First-principles data

Calculations on a shorted FeCAP made of (001)-oriented Pca21 Hf₀.₅Zr₀.₅O₂ and (111)-oriented, titanium-terminated TiN electrodes (8 cation planes thick, ordered alloy, rock-salt TiN strained to fit the film, abrupt single-domain model, polarization counted from cubic fluorite, with W in place of all the outermost cations and 1 O added for each outermost cation at its top interface, polarized toward the top interface, at the interface that the polarization points away from) with r²SCAN+rVV10 (remark: not checked against measurements) yield an areal density of Hf(film)–Ti(electrode) contacts of 13.9 per nm², a min. contact length (film Hf to electrode Ti) of 2.98 angstrom and a mean contact distance between the film's hafnium and the electrode's titanium atoms of 3.48 angstrom.
With HISS, we obtain for interstitial O near the interface of Al2O3 on As-terminated In0.5Ga0.5As(001) (0.4 Å into the In0.5Ga0.5As from interface 1, the upper As-terminated (001) face of In0.5Ga0.5As against Al2O3, bonded to 3 Al at charge 0, bonded to 3 Al at charge -2) (remark: one site in one model; the defect moves or rebonds away from this site; its depth differs with its charge; the same calculation in HSE06 missed its lab check) a defect effective U parameter centered on charge state -1 of 1.65 eV.
Calculations on a C atom (in C4H10O2Sb; bonded to 3 H and C; one of 2 alike) of the adsorbed product of the step O-H* + Sb(OEt)3 → O-Sb(OEt)2* + EtOH on (101) face of alpha-cristobalite SiO₂ carrying 4.9 hydroxyls per square nanometre as single silanols (coverage = 0.61/nm2) with r²SCAN on r²SCAN+rVV10 geometries (remark: the product may have lower forms) yield a Bader atomic charge q(C) in the electronic ground state of -0.02 e and a range of initial-state C 1s core-level shifts among like atoms (max − min) of 0.31 eV.
With r2SCAN, we obtain for Pd substituting for Cu at the (211) twin boundary in θ-CuAl2 (substituting for Cu 2.8 Å from the boundary plane, one solute atom per 0.74 nm²) (remark: not checked against measurements) an impurity segregation energy with respect to a substitutional lattice site in bulk CuAl₂ (negative if bound) of -0.08 eV.
Calculations on a Ge dangling bond (backed by two Si and one Ge) near the interface of SiO2 on relaxed Si0.5Ge0.5(001) (0.9 Å into the Si0.5Ge0.5 from interface 1, total charge 0, reaction: Ge• + H2S → Ge-SH + H) with RPBE (remark: one path at one site in one model; the released atom ends up bonded, not free; not checked against measurements) yield a reaction energy of 0.32 eV.
With r2SCAN, we obtain for an ordered alloy formed by replacing 1 out of every 16 W atoms with Ti in W (tungsten) (Im-3m) (W₁₅Ti cell in Pm-3m, no net charge, uniaxial-stress tension in [100], other stress components zero) a σ_true (tension, ε = 15%) of 33.3 GPa, a σ_true (tension, ε = 16.4%) of 33.5 GPa, a σ_true (tension, ε = 17.5%) of 33.4 GPa, a σ_true (tension, ε = 18.8%) of 32.8 GPa and a σ_true (tension, ε = 20%) of 31.7 GPa.
Calculations on Pt on Zr's site in monoclinic ZrO2 (P21/c) (net spin 1 μB at charge -1 and 0 μB at charge -2, in a metastable form at charge -2) with r2SCAN (remark: one charge is never the lowest (negative U); such values missed their lab check) yield a ΔE_rel at q = -1, initial geometry q = -2 of 1.16 eV, a S (q = -1, from the q = -2 geometry) of 29, an effective vibrational energy ħΩ of the charge -1 state along the -1/-2 configuration coordinate of 34 meV, a ΔE_rel at q = -2, initial geometry q = -1 of 0.97 eV, a S (q = -2, from the q = -1 geometry) of 29 and an effective vibrational energy ħΩ of the charge -2 state along the -1/-2 configuration coordinate of 27 meV.
Calculations on the aqueous cleavage of the Si-Sb bond of SiH2(OH)-SbH2 (a cluster model of antimony-doped silicon) by acid hydrolysis with H3O⁺ (microsolvated by 3 extra waters, 1 mol/L etchant, associative route) with B3LYP-D4/C-PCM (remark: this method missed its lab check; probably too high, as the hydronium must stay beside the bond) yield an increase in Gibbs energy at 25 °C across the pair of points setting the barrier in ωB97M-V of 99.1 kJ/mol.